formula & symmetry & theory & result \\
\hline
CsRbPaBr$_6$ & P$\bar{3}$1c & r2SCAN+rVV10 & average Bader volume per Cs atom 41.8 Å^3; average Bader volume per Rb atom 29.3 Å^3; average Bader volume per Pa atom 20.7 Å^3; average Bader volume per Br atom 43.0 Å^3 \\
LiCeZrS4 & Imma & r2SCAN & average Bader volume per Li atom 4.4 Å^3; average Bader volume per Ce atom 20.1 Å^3; average Bader volume per Zr atom 12.7 Å^3; average Bader volume per S atom 34.0 Å^3 \\
Ce$_2$CoSi$_3$ & P6/mmm & r2SCAN & average Bader volume per Ce atom 20.5 Å^3; average Bader volume per Co atom 17.2 Å^3; average Bader volume per Si atom 19.7 Å^3 \\
NaCm(CO$_3$)$_2$ & Pmc2$_1$ & r2SCAN & average Bader volume per Na atom 7.8 Å^3; mean Bader volume per curium atom 16.5 Å^3; average Bader volume per C atom 3.3 Å^3; average Bader volume per O atom 13.9 Å^3 \\
C$_7$H$_4$O$_3$S & P2$_1$/c & r2SCAN+rVV10 & average Bader volume per C atom 9.2 Å^3; average Bader volume per H atom 5.1 Å^3; average Bader volume per O atom 16.5 Å^3; average Bader volume per S atom 24.4 Å^3 \\
CsLi$_2$ScI$_6$ & R$\bar{3}$ & r2SCAN+rVV10 & average Bader volume per Cs atom 40.1 Å^3; average Bader volume per Li atom 4.2 Å^3; average Bader volume per Sc atom 11.3 Å^3; average Bader volume per I atom 50.5 Å^3 \\
Na$_3$AsSe$_4$ & I$\bar{4}$3m & r2SCAN+rVV10 & average Bader volume per Na atom 10.1 Å^3; average Bader volume per As atom 17.0 Å^3; average Bader volume per Se atom 36.8 Å^3 \\
YMg$_2$Al$_9$ & R$\bar{3}$m & r2SCAN & average Bader volume per Y atom 17.2 Å^3; average Bader volume per Mg atom 7.3 Å^3; average Bader volume per Al atom 21.3 Å^3 \\